Computed values

Crystal  Space group  Case  Method  Remark  Result
shcherbinaite (V₂O₅)  -  -  r²SCAN+rVV10  -  largest Pockels coefficient 0.00 pm/V; largest n3r 0.00 pm/V; largest n3r over the permittivity along the field 0.00 pm/V
Hg₅Te₄S  R3m  -  r²SCAN+rVV10  may be too low, without LO-TO splitting  highest phonon frequency 247 cm-1
SiO₂  P2₁/c  n-type conduction  HSE06 with spin–orbit coupling  -  Seebeck coefficient at 600 K (doping 1e+18 per cm³) -502 μV/K; Seebeck coefficient at 600 K (doping 1e+19 per cm³) -306 μV/K; Seebeck coefficient at 600 K (doping 1e+20 per cm³) -130 μV/K
L12 Cu₃Ag  Pm3̄m  -  DFT-r2SCAN  -  mean linear thermal expansion at 300 K 16.9 ppm/K; mean linear thermal expansion from 300 to 1000 K 17.5 ppm/K; fully quasi harmonic thermal expansion at 300 K 19.1 ppm/K; mean Gruneisen parameter at 300 K 2.30; thermal pressure at 300 K 7.1 MPa/K; zero point swelling 0.56 % of volume